Computed values

r2SCAN+D3(BJ) predicts that C7H6N4Te [P-1, triclinic] (remark: doubtful: the cell isn't fully relaxed) has an electron effective mass m* of 3.61 mₑ.